Relaxed structures from a DFT study of the gas-phase protolysis RuOF4 + HN(CH3)2 → RuO(N(CH3)2)F3 + HF

They can include metastable forms and fragments. Learned potentials proposed many of the starting structures.

The products' complex (2 C, 4 F, 7 H, 1 N, 1 O and 1 Ru atoms, singlet), relaxed in ωB97X-D3(BJ):
16
pbc="F F F"
Ru 0.1 1.015 1.241
F 1.247 2.368 0.74
F 0.041 1.907 -2.377
F -1.039 1.932 -0.01
F 1.621 0.319 2.085
O -0.972 0.864 2.443
C 0.901 -1.606 0.314
H 1.22 -1.898 -0.699
H 0.346 -2.444 0.77
H 1.775 -1.371 0.925
N 0.009 -0.453 0.189
H -0.357 2.114 -1.545
C -1.031 -0.642 -0.826
H -1.858 0.059 -0.687
H -0.6 -0.49 -1.827
H -1.403 -1.674 -0.735

The reactants' complex (2 C, 4 F, 7 H, 1 N, 1 O and 1 Ru atoms, singlet), relaxed in ωB97X-D3(BJ):
16
pbc="F F F"
Ru -0.18 -1.597 0.304
F -1.842 -1.252 -0.502
F -1.112 -1.265 1.906
F -0.596 -3.376 0.493
F 0.346 -2.005 -1.454
O 1.297 -1.323 0.867
C 0.28 0.878 -1.381
H 1.346 0.625 -1.451
H -0.27 0.3 -2.131
H 0.144 1.958 -1.551
N -0.213 0.516 -0.037
H -1.223 0.643 -0.016
C 0.392 1.325 1.039
H 0.145 2.388 0.891
H 1.483 1.202 1.016
H 0.004 0.982 2.007
